Simulation summary

DFT-r2SCAN gives the Mössbauer signal from 197Au nuclei in Ca$_8$Au$_2$Bi [#12] a quadrupole splitting (Au) of 1.15 mm/s, a field gradient Vzz (Au) of 10.2 ×10²¹ V/m² and a field gradient's asymmetry (Au) of 0.62.
DFT-r2SCAN gives the Mössbauer signal from 197Au nuclei in SrPtAuAl$_2$ [#129] a quadrupole splitting (Au) of 0.94 mm/s, a field gradient Vzz (Au) of 8.85 ×10²¹ V/m² and a field gradient's asymmetry (Au) of 0.00.
DFT-r2SCAN predicts that the Mössbauer signal from 193Ir nuclei in CaZr$_2$IrO$_8$ [#65] has a quadrupole splitting (Ir) of 2.42 mm/s, a field gradient Vzz (Ir) of 15.3 ×10²¹ V/m² and a field gradient's asymmetry (Ir) of 0.40.
DFT-r2SCAN gives the 193Ir Mössbauer spectrum of Mg2IrPt [P4/mmm] a quadrupole splitting (Ir) of -0.17 mm/s.
r2SCAN+rVV10 gives the Mössbauer signal from 197Au nuclei in AuTeCl$_7$ [#2] a quadrupole splitting (Au) of -0.60 mm/s, a field gradient Vzz (Au) of -5.24 ×10²¹ V/m² and a field gradient's asymmetry (Au) of 0.67.
r2SCAN+rVV10 predicts that the Mössbauer signal from 197Au nuclei in BaAu$_2$As$_4$ [#70] has a quadrupole splitting (Au) of -6.70 mm/s, a field gradient Vzz (Au) of -63.2 ×10²¹ V/m² and a field gradient's asymmetry (Au) of 0.04.
DFT-r2SCAN predicts that the Mössbauer signal from 197Au nuclei in Ca$_5$Au$_2$Ge$_2$ [#64] has a quadrupole splitting (Au) of -0.77 mm/s, a field gradient Vzz (Au) of -6.57 ×10²¹ V/m² and a field gradient's asymmetry (Au) of 0.82.
DFT-r2SCAN gives the Mössbauer signal from 197Au nuclei in Ti$_2$AuZn$_3$ [#69] a quadrupole splitting (Au) of 2.49 mm/s, a field gradient Vzz (Au) of 23.5 ×10²¹ V/m² and a field gradient's asymmetry (Au) of 0.03.
DFT-r2SCAN gives the 197Au Mössbauer spectrum of SrMgAu2Si2 [P-3m1] a quadrupole splitting (Au) of 3.14 mm/s, a field gradient Vzz (Au) of 29.6 ×10²¹ V/m² and a field gradient's asymmetry (Au) of 0.00.
DFT-r2SCAN gives the Mössbauer signal from 197Au nuclei in ScCu$_2$Au [#59] a quadrupole splitting (Au) of -1.44 mm/s, a field gradient Vzz (Au) of -12.0 ×10²¹ V/m² and a field gradient's asymmetry (Au) of 0.90.
DFT-r2SCAN gives the Mössbauer signal from 193Ir nuclei in Sr$_3$Ni$_4$Ir$_2$As$_6$ [#71] a quadrupole splitting (Ir) of -1.43 mm/s, a field gradient Vzz (Ir) of -8.39 ×10²¹ V/m² and a field gradient's asymmetry (Ir) of 0.83.
DFT-r2SCAN gives the Mössbauer signal from 197Au nuclei in LaAu$_3$Al$_7$ [#167] a quadrupole splitting (Au) of -0.79 mm/s, a field gradient Vzz (Au) of -6.99 ×10²¹ V/m² and a field gradient's asymmetry (Au) of 0.66.
DFT-r2SCAN predicts that the Mössbauer signal from 193Ir nuclei in Ni$_2$Rh$_5$Ir$_2$ [#2] has a quadrupole splitting (Ir) of 0.49 mm/s, a field gradient Vzz (Ir) of 2.87 ×10²¹ V/m² and a field gradient's asymmetry (Ir) of 0.82.
DFT-r2SCAN predicts that the Mössbauer signal from 193Ir nuclei in SrIrZn$_2$ [#63] has a quadrupole splitting (Ir) of 1.46 mm/s, a field gradient Vzz (Ir) of 9.42 ×10²¹ V/m² and a field gradient's asymmetry (Ir) of 0.20.
DFT-r2SCAN gives the 193Ir Mössbauer spectrum of MgHf2Ir2 [P4/mbm] a quadrupole splitting (Ir) of 1.33 mm/s, a field gradient Vzz (Ir) of 7.51 ×10²¹ V/m² and a field gradient's asymmetry (Ir) of 0.99.
DFT-r2SCAN predicts that the 197Au Mössbauer spectrum of MgAu2Al [P4/mmm] has a quadrupole splitting (Au) of -0.10 mm/s, a field gradient Vzz (Au) of -0.98 ×10²¹ V/m² and a field gradient's asymmetry (Au) of 0.00.
DFT-r2SCAN predicts that the 193Ir Mössbauer spectrum of Nb3V3Ir2 [R32] has a quadrupole splitting (Ir) of -0.03 mm/s, a field gradient Vzz (Ir) of -0.22 ×10²¹ V/m² and a field gradient's asymmetry (Ir) of 0.00.
DFT-r2SCAN gives the Mössbauer signal from 197Au nuclei in Ta$_2$AuAl$_3$ [#194] a quadrupole splitting (Au) of 0.62 mm/s, a field gradient Vzz (Au) of 5.82 ×10²¹ V/m² and a field gradient's asymmetry (Au) of 0.00.
DFT-r2SCAN gives the Mössbauer signal from 193Ir nuclei in IrCu$_8$ [#139] a quadrupole splitting (Ir) of 0.56 mm/s, a field gradient Vzz (Ir) of 3.65 ×10²¹ V/m² and a field gradient's asymmetry (Ir) of 0.00.
DFT-r2SCAN gives the 193Ir Mössbauer spectrum of Zr3Ir2CuZnAl2 [Amm2] a quadrupole splitting (Ir) of 6.55 mm/s, a field gradient Vzz (Ir) of 42.4 ×10²¹ V/m² and a field gradient's asymmetry (Ir) of 0.07.
DFT-r2SCAN gives the Mössbauer signal from 197Au nuclei in Sc$_3$AuAl$_2$ [#123] a quadrupole splitting (Au) of -0.61 mm/s, a field gradient Vzz (Au) of -5.79 ×10²¹ V/m² and a field gradient's asymmetry (Au) of 0.00.
DFT-r2SCAN predicts that the Mössbauer signal from 193Ir nuclei in Ti$_4$Nb$_4$Ir [#139] has a quadrupole splitting (Ir) of 3.88 mm/s, a field gradient Vzz (Ir) of 25.2 ×10²¹ V/m² and a field gradient's asymmetry (Ir) of 0.00.
DFT-r2SCAN predicts that the 193Ir Mössbauer spectrum of LaIrSiH [P4/nmm] has a quadrupole splitting (Ir) of 0.35 mm/s, a field gradient Vzz (Ir) of 2.24 ×10²¹ V/m² and a field gradient's asymmetry (Ir) of 0.00.
DFT-r2SCAN gives the Mössbauer signal from 193Ir nuclei in HfTaIr [#59] a quadrupole splitting (Ir) of 4.52 mm/s, a field gradient Vzz (Ir) of 28.7 ×10²¹ V/m² and a field gradient's asymmetry (Ir) of 0.35.
DFT-r2SCAN gives the Mössbauer signal from 193Ir nuclei in Nb$_2$MoIr [#123] a quadrupole splitting (Ir) of 3.13 mm/s, a field gradient Vzz (Ir) of 20.3 ×10²¹ V/m² and a field gradient's asymmetry (Ir) of 0.00.
DFT-r2SCAN predicts that the Mössbauer signal from 193Ir nuclei in CaIrInSn [#12] has a quadrupole splitting (Ir) of -1.14 mm/s, a field gradient Vzz (Ir) of -6.76 ×10²¹ V/m² and a field gradient's asymmetry (Ir) of 0.77.
DFT-r2SCAN gives the Mössbauer signal from 193Ir nuclei in NaCeIrH$_6$ [#216] a quadrupole splitting (Ir) of -0.03 mm/s, a field gradient Vzz (Ir) of -0.182 ×10²¹ V/m² and a field gradient's asymmetry (Ir) of 0.00.
DFT-r2SCAN gives the 193Ir Mössbauer spectrum of Sc4IrCu3 [R-3m] a quadrupole splitting (Ir) of 0.06 mm/s, a field gradient Vzz (Ir) of 0.38 ×10²¹ V/m² and a field gradient's asymmetry (Ir) of 0.00.
DFT-r2SCAN predicts that the Mössbauer signal from 197Au nuclei in ScAuGa$_5$ [#123] has a quadrupole splitting (Au) of 0.34 mm/s, a field gradient Vzz (Au) of 3.23 ×10²¹ V/m² and a field gradient's asymmetry (Au) of 0.00.
DFT-r2SCAN predicts that the Mössbauer signal from 197Au nuclei in Hf$_3$Ru$_2$Au [#123] has a quadrupole splitting (Au) of 0.15 mm/s, a field gradient Vzz (Au) of 1.44 ×10²¹ V/m² and a field gradient's asymmetry (Au) of 0.00.
r2SCAN+rVV10 predicts that the Mössbauer signal from 197Au nuclei in Au$_2$In$_2$Se$_3$S [#5] has a quadrupole splitting (Au) of -4.32 mm/s, a field gradient Vzz (Au) of -40.3 ×10²¹ V/m² and a field gradient's asymmetry (Au) of 0.26.
DFT-r2SCAN predicts that the Mössbauer signal from 197Au nuclei in TaV$_2$Au$_2$ [#139] has a quadrupole splitting (Au) of -1.17 mm/s, a field gradient Vzz (Au) of -11.0 ×10²¹ V/m² and a field gradient's asymmetry (Au) of 0.06.